- SrB2O4(001) surface [Pbcn]: r2SCAN E_surf 0.38 J/m2
- B2 ScIr(111) surface [Pm-3m]: r2SCAN+rVV10 E_surf 2.62 J/m2
- Sr8Zr7RuO24(11-1) surface [P-1]: r2SCAN E_surf 1.35 J/m2
- Hf2CuAl3 [R-3m], (10-14) surface: r2SCAN E_surf 2.03 J/m2
- Ta3Os2(110) surface [I4/mmm]: r2SCAN E_surf 2.65 J/m2
- Bi12AlO20(111) surface [I23]: r2SCAN E_surf 0.45 J/m2
- ThW2Si2C(102) surface [P4/mmm]: r2SCAN+rVV10 E_surf 2.30 J/m2
- HgZn15Si8O40 [P1], (11-1) surface: r2SCAN (remark: may be polar) E_surf 0.98 J/m2